First-principles data

PBEsol ΔSCF on r2SCAN+rVV10 geometries predicts that a surface Cu atom (bonded to 9 Cu, and to Si of the adsorbate; level with the adsorbate-free surface's top heavy atom) beside reacted SiCl4 (split into Cl3Si (on Cu) and Cl (on Cu)) on bare Cu(111) surface (adsorbate coverage of 1.14 per nm²) (remark: its lab check passed, but had no case like this; other products may be lower) has a binding energy of the Cu 2p3/2 photoemission line (zero at the Fermi level, calibrated using one measured line) of 933.27 eV and a binding energy offset of the copper 2p3/2 photoemission peak from the substrate's own peak of 0.46 eV.